PBEsol gives Rb$_2$TlP [Amm2] a bulk modulus K of 17 GPa. MVS gives PbSnTe$_2$ [R$\bar{3}$m] a calculated bandgap energy of 0.76 eV. r²SCAN+D3(BJ) predicts that W$_2$Mo$_2$S$_2$Te$_5$Se [Cm] has a lattice parameter a of 11.78 Å, a length of lattice vector b of 6.812 Å, a cell length c of 8.163 Å, a density of 7.900 g/cm³, a nearest-neighbor distance averaged over all atoms of 2.549 Å and a conventional unit-cell parameter β of 120.6 °. PBEsol predicts that the PtPdTe$_4$(110) surface [C2/m] (11.9 Å thin film) has an E$_{surf}$ of 0.79 J/m2. DD-RSH-CAM gives Na replacing Mo in MgMoN$_2$ [P6$_3$/mmc] (1 in every 8 substituted) (remark: doubtful) a total spin moment per cell of 0.500 μ_B and a maximum local spin moment of 0.127 μ_B. HSE06 predicts that a neutral Sc-site vacancy (6-fold site) in Sc$_2$CoSi$_2$ [C2/m] (supercell size: 30 atoms, reference: pure elements) (remark: doubtful: it includes the strain energy of another functional's geometry) has a formation enthalpy of 3.19 eV. HSE06 gives a neutral O interstitial in Y2Sc4O9 [Cm] (30-atom cell) a calculated largest spacing between adjacent energy levels near the Fermi level of 5.070 eV and a calculated energy gap between occupied and unoccupied states of 5.070 eV. r²SCAN gives Hf replacing Zr in ZrNb$_2$CN$_2$ [P$\bar{3}$m1] (1 in every 4 substituted) a near-Fermi-level density of states (DOS, window half-width ≈ 0.4 eV) of 0.368 states/eV per atom. r²SCAN+D3(BJ) gives TiP2O6F2 [P-3] a calculated smallest direct gap of 3.674 eV. HSE06 gives the Zr$_5$VRu$_4$(110) surface [P4/mmm] (9.1 Å thin film) a magnetization M of 0.24 μ_B/atom. PBEsol predicts that the ScIrCoIn(110) surface [F$\bar{4}$3m] (4.4 Å thin film) (remark: doubtful) has a near-Fermi-level density of states (DOS, window half-width ≈ 0.2 eV) of 1.097 states/eV per atom. r²SCAN predicts that Sr8BiSb2AsBr4 [No. 6] has a hole conductivity effective mass (directional harmonic mean) of 0.593 m0 and an E$_{mix}$ (ref. Sr$_4$SbAsBr$_2$ and Sr$_4$BiSbBr$_2$, both P21/m) of 3.694 meV per atom.